crystal & case & method & remark & ⁶⁹Ga nuclear quadrupole coupling eQV_zz/h [MHz] & net unpaired spin inside the atomic Voronoi polyhedron [electrons] \\
\hline
GaN & vacant Ga site next to a Mn-for-Ga substitution, charge 0, spin 5/2, about Cs symmetry, nucleus: Ga with 4 N at 1.95 Å, 3.19 Å from the atom with the most spin, mean of 2 alike & r²SCAN on HSE06 geometries & may be spin-contaminated & -2.17 & 0.008 \\